Calculated properties

Experimentally, Cr (Im-3m) has a work function of 4.5 eV (in vacuum). DFT-r2SCAN gives the (311) α-Cr surface (3.8 Å thick film) (remark: doubtful) a vacuum work function of 3.8 eV.
v2-sregTM predicts that a thin film exposing the (100) face of AlMo (thickness ≈ 8 Å, Ti substituted for the outermost Al) has a vacuum work function of 4.2 eV.